Simulation summary

[ωB97M-V//r2SCAN+rVV10] SiH4 on a Ge(100)-(2×1) slab whose dimer atoms each carry one Cl, undissociated, 0.78 molecules/nm² (remark: not checked against measurements): adsorption energy (negative if bound) = -0.15 eV
[r2SCAN meta-GGA] an O vacancy with added S near the interface of amorphous Al2O3 on amorphous InGaZn4O7, 0.2 Å into the amorphous Al2O3 from interface 1 (remark: one site in one model; a metastable level in HSE06; the glass itself may hold the carrier; the same calculation in HSE06 missed its lab check): transition level above valence band of amorphous InGaZn4O7 (+2/+1) = 0.71 eV
[rev-vdW-DF2] CH3CH(CH3)NCCH3 adsorbed on Al-terminated theta-CuAl2(001): shortest bond from adsorbate C to surface Al = 2.08 Å, shortest bond from adsorbate N to surface Al = 1.89 Å, longest C-C bond length within the adsorbate = 1.54 Å, longest C-N bond length within the adsorbate = 1.47 Å
[r2SCAN meta-GGA] Σ33 (225)[1-10] symmetric tilt grain boundary in CsCl-type IrAl (remark: not checked against measurements): grain boundary energy = 1.377 J/m², excess volume per area = 0.44 Å
[r2SCAN ΔSCF on r2SCAN+rVV10 geometries] bare Co(0001), C atom (bonded to 3 H and C) of intact adsorbed acetic acid, coverage 1.19 per nm² (remark: the hole is probably overscreened in this small cell): core-level C 1s binding energy (from the Fermi level, calibrated to one measured line) = 286.05 eV
[r2SCAN+rVV10] a-SiO2 (4.1 OH/nm²), etch step (*O)3SiCl + Cl2(g) → (*O)2SiCl2 + *OCl (Cl2 breaking the Si-O back bond), surface Si with pre-reaction bonds to O of 1.61, 1.63 and 1.64 Å and to Cl of 2.01 Å, of which the 1.64 Å one breaks, lateral cell area 1.45 nm² (remark: not checked against measurements; one patch of a glass that a learned potential made; one site of one small amorphous model; the surface is metastable, as it has a lower form): adsorption energy before reaction (negative if bound) = -0.46 eV, reaction energy (from the separated reactants to the product) = 0.35 eV, reaction energy (from the separated reactants to the product, at the best site found) = -0.20 eV
[r2SCAN+rVV10] pseudomorphic Cu on Re(0001) (remark: this method missed its lab check on wetting): energy per atom to add monolayer 1 from the unstrained bulk metal (negative if it wets) = -0.08 eV, energy per atom to add monolayer 2 from the unstrained bulk metal = 0.00 eV, energy per atom to add monolayer 3 from the unstrained bulk metal = 0.13 eV, change in surface energy from the first monolayer, against the bulk metal = -0.20 J/m², binding energy per atom of the first monolayer against free atoms (positive if bound) = 4.22 eV, energy per atom to bury the first monolayer under the substrate's top layer = 1.09 eV
[ωB97X-D3(BJ)] gaseous ZnFBr, name: bromofluorozinc: zero-point energy = 0.078 eV
[rev-vdW-DF2] rhombohedral Nb6Zn7 [R-3m] (remark: not checked against measurements): harmonic enthalpy of formation at 298 K = -0.138 eV/atom
[r2SCAN+rVV10] NH2/NH-terminated β-Si3N4(0001) (6.0 NH2/nm², 6.0 NH/nm²), etch step (*N)2(*NH)Si(SH) + HF(g) + H2O(g) → (*N)2(*NH)SiF + H2O(g) + H2S(g) (HF replacing SH, with H2O as the proton's relay), 1.50 nm² supercell: zero-point correction to the transition-state energy (relative to the separated reactants) = 0.15 eV, zero-point correction to the reaction energy (from the separated reactants to the separated products) = -0.03 eV
[r2SCAN+rVV10] clean In0.5Ga0.5As(110) surface, reaction PH3(g) → PH2* + H* (dissociative adsorption; PH2 goes to the Ga atom and H to the As atom) at two bonded surface atoms (bare Ga and bare As), surface cell area 1.46 nm² (remark: one random arrangement of the alloy): Bader charge of the reacting As atom at the transition state = -0.64 e, Bader charge of the reacting Ga atom at the transition state = 0.74 e, Bader charge of the reacting P atom at the transition state = 0.80 e, Bader charge of the reacting H atom at the transition state = 0.02 e
[DFT (PBEsol)] hcp Ru [P63/mmc], Ru migration by the vacancy mechanism, path: a nearest-neighbour hop in the basal plane: migration barrier = 2.44 eV
[PBEsol on rescaled r2SCAN geometries] MoSi2 [I4/mmm], free-standing 0.78 nm thick (001) film, 6 atomic layers, both faces Si-terminated and cut 1.29 Å above the next Mo layer (remark: not checked against measurements): excess energy over the bulk crystal (0 K) = 0.548 eV/atom, excess energy per nominal surface area (0 K) = 2.58 J/m²
[transition-state theory on optB88-vdW//r2SCAN+rVV10] amorphous TiO2 with 4.1 OH per nm², reaction [C2H5O]* + Hf(NMe2)4 → NMe2* + [C2H5O]Hf(NMe2)3 (Hf(NMe2)4 = tetrakis(dimethylamido)hafnium) at a full inhibitor layer of ethanol (bound by EtOH + OH* → C2H5O* + H2O; 4.1 per nm²), 1.46 nm² cell, gas at 10 Pa (remark: not checked against measurements; no saddle was found; one patch of a glass that a learned potential made; the adsorbed product is only the whole precursor, with a bridging ligand; the products lie above the transition state; with estimated vibrations): log10 of the net rate per site in s⁻¹, ignoring competing reactions (150 °C) = 2.4, log10 of the net rate per site in s⁻¹, ignoring competing reactions (250 °C) = 3.7, log10 of the net rate per site in s⁻¹, ignoring competing reactions (350 °C) = 3.6
[r2SCAN+rVV10] anatase TiO2 with 1 Te for Ti in 8 formula units, stress-free, space group Cm (remark: not checked against measurements): computed band gap = 1.13 eV
[HSE06-D3//r2SCAN+rVV10] SiH2 adsorbed on bare monoclinic HfO2(-111), coverage 0.76 per nm², intact (remark: not checked against measurements; a bond of the surface opens): adsorption energy (negative if bound) = -2.03 eV
[r2SCAN meta-GGA] orthorhombic TiSi2 (titanium disilicide) [Fddd], vacancy-mediated Ni diffusion, substituting for Ti, as a complex with a vacant Ti site, axes ordered a < b < c (remark: not checked against measurements): solute-vacancy binding energy (positive if they attract) = 0.47 eV
[r2SCAN+rVV10] bare copper(111), reaction SiH2(NEt2)2 → SiH(NEt2)2* + H* (SiH2(NEt2)2 = bis(diethylamino)silane), 1.48 nm² surface unit cell (remark: not checked against measurements): reaction energy (from the separated reactants to the adsorbed products, with the surface annealed) = -2.11 eV
[scalar-relativistic r2SCAN] isolated Si⁰–P⁰ atom pair, lab energies for P on stationary Si, classical scattering off the repulsive wall of the lowest electronic state found (remark: not checked against measurements): nuclear stopping cross section (at 210 eV) = 302 eV Å², nuclear stopping cross section (at 631 eV) = 479 eV Å², nuclear stopping cross section (at 2103 eV) = 737 eV Å², nuclear stopping cross section (at 6309 eV) = 889 eV Å²
[ωB97X-D3(BJ)] intermediate in the gas-phase ligand-exchange reaction TaCl5 + AlI3 → TaCl4I + AlClI2, spin multiplicity 1, containing both the breaking and the forming bonds: Al-Cl distance (bond that the reaction forms) = 2.24 Å, Al-Cl Mayer bond order (bond that the reaction forms) = 0.74
[r2SCAN + Landauer transport] bcc W asymmetric Σ27 35.4° (1 -4 1)/(-11 -4 5) grain boundary with interstitial O, number 2 of 88 candidate sites, most stable first, ranked by a machine-learned force field, solute areal density 0.78 nm⁻² (remark: this method missed its lab check on pure metals' clean boundaries; the solute changed the boundary's structure): specific resistance added to the clean boundary's = 0.124 fΩ m², specific resistance = 1.58 fΩ m², mean electron reflection probability (incident from the (1 -4 1) grain) = 58.0 %, mean electron reflection probability (incident from the (-11 -4 5) grain) = 56.9 %, Landauer conductance per area = 0.3644 ×10¹⁵ S/m²
[DFT (PBEsol)] Ni diffusion along the Σ9 (221)[1-10] STGB in fcc Ag (remark: the same calculation in r2SCAN missed its lab check; may depend on the cell's width): segregation energy from its most stable site in bulk Ag (negative if bound) = -0.05 eV
[r2SCAN+rVV10//rev-vdW-DF2] surface reaction AlI3_ads → AlI2_ads + I_ads on CoAl(110), Al/Co termination (remark: this method puts whole depositions too far uphill; an adsorbate has partly split; a bond is so stretched that an adsorbate may be little more than its pieces; the slab's lower magnetic state isn't used): reaction energy (each species adsorbed separately) = -0.61 eV
[ωB97M-V/SMD//B3LYP-D4] aqueous reaction of H2O2 with Ge(GeH3)2(OH)-GeH3 (a model cluster for germanium) that oxidizes the Ge–Ge bond, oxidation by a one-step mechanism, 1 mol dm⁻³ etchant, 3 explicit water molecules added (remark: this method missed its lab check): Gibbs energy of the reactant complex relative to the separated reactants (25 °C) = 22.5 kJ/mol, Gibbs energy of the product complex relative to the separated reactants (25 °C) = -350.3 kJ/mol